r2SCAN+SOC predicts that the point defect Y$_\text{i}^{×}$ in YLa$_{5}$As$_{6}$ in C2/m, No. 12 (36-atom cell, from the pure elements) (remark: doubtful: it includes the strain energy of another functional's geometry) has a defect formation energy of 2.41 eV.
hybrid DFT (HSE06) gives the (11$\bar{2}$0) facet of potassium hexafluoroosmate(V) in R$\bar{3}$, No. 148 (7.5 Å film) a computed band gap of 3.78 eV.
DFT (r2SCAN) gives the (100) surface of YFe4Si2 in P42/mnm (7.0 Å film) (remark: doubtful) a work function of 4.58 eV.
DFT (r2SCAN) gives the point defect Ga$_\text{Al}$ in Al$_{3}$Cu$_{2}$RhHf$_{3}$ in P31m, No. 157 (1 in 9) a substitution energy of 0.10 eV.
DFT (PBEsol) gives ZrMnIr in C2/m a lattice constant a of 8.674 Å, a lattice constant b of 5.301 Å and a lattice constant c of 4.863 Å.
hybrid DFT (HSE06) gives the (10-11) surface of V7Co6 in R-3m (8.0 Å film) a work function of 4.22 eV.
r2SCAN+D3(BJ) gives Sn2ReWS6Se2 in Cm a mean distance from W to its 6 nearest neighbours of 2.454 Å and a mean distance from Re to its 6 nearest neighbours of 2.435 Å.
PBEsol+SOC gives the (110) facet of plutonium in Fddd, No. 70 (10.3 Å film) a work function of 3.63 eV.